DFT results

LDA gives the (0001) face of Ru3Cr (space group No. 194) (4.2 Å thick film) (remark: doubtful: it includes the strain energy of another functional's geometry) a surface formation energy of 2.86 J m⁻².
BLYP gives the (110) face of CuPdHf (space group No. 107) (11.9 Å thick film) (remark: doubtful: it includes the strain energy of another functional's geometry) a surface formation energy of 1.30 J m⁻².